When Mo solute atom at the Σ3 (112) symmetric tilt grain boundary about [1-10] in fcc Rh (substitutional at a Rh site 1.4 Å from the GB plane, one solute per 0.71 nm²) is calculated with r²SCAN (remark: this method missed its lab check), the solute binding energy relative to a substitutional site in bulk Rh, negative if bound is 0.06 eV.